Computed values

Formula & Symmetry & Functional & Result \\
\hline
MgZn$_7$SSe$_7$ & P3m1 & r2SCAN meta-GGA & lowest optical phonon at the zone centre (negative if imaginary) 24.33 cm⁻¹ \\
CuNb$_2$Sb$_3$ & P-4m2 & r2SCAN meta-GGA & density of states within about 0.2 eV of the Fermi level 0.551 states/eV per atom \\